First-principles data

## OH-terminated α-cristobalite SiO₂(101) with 4.9 single Si-OH groups per nm², band of the symmetric C-H stretch of CH3 bonded to C (one mode per cell) at the reacting site after the step O-H* + Si(nPr)(OMe)3 → O-Si(nPr)(OMe)2* + MeOH, cell covering 1.6 square nanometres
GGA-PBEsol results
remark: not checked against measurements; the product may have lower forms
I_IR per cell (E ⊥ surface): 0.0 km/mol